First-principles data

Formula, Symmetry, lab value, Functional, Resistivity at 300 K [μΩ cm]
Nb3Te4, "P63/m, #176", -, r2SCAN, 460
Sc8As4PS3, "R-3m, #166", -, r2SCAN, 17
LaRh2Sn2, "P4/nmm, #129", -, PBEsol + spin-orbit coupling, 48
MoMn2B4, "Immm, #71", -, PBEsol, 13
Y4Rh7Sn6, Im-3m, -, r2SCAN, 39
C1b MnPtSb, -, -, PBEsol, 15
Sc2Rh5SiB2, "P4/mbm, #127", -, r2SCAN, 27
bcc Rb, -, "resistivity = 13.1 μΩ cm (bcc, 298 K)", r2SCAN, 5
ScAu2In, Fm-3m, -, r2SCAN, 23
Ti3B4, "Immm, #71", -, r2SCAN, 13
Zr6PtSb2, "P-62m, #189", -, PBEsol + spin-orbit coupling, 45
GdTe, Fm-3m, resistivity = 700 μΩ cm (cubic), PBEsol, 31
β-Mg17Al12, -, -, r2SCAN, 15
C54 TiGe2, Fddd, resistivity = 20 μΩ cm, r2SCAN, 14
YTaB4, "P6/mmm, #191", -, PBEsol + spin-orbit coupling, 8
SrNiGe2, "Cmcm, #63", -, r2SCAN, 27